r2SCAN predicts that the inverse perovskite Ca3PbO (1 1 0) surface has an E_vac − E_VBM of 1.90 eV. r2SCAN gives Pd4GaGe3 (Pm, No. 6) a ΔHf of -0.48 eV atom⁻¹.